Calculated properties

Sc2AlN3 (I4/mmm, no. 139) by DFT (PBE) → computed band gap 0.3 eV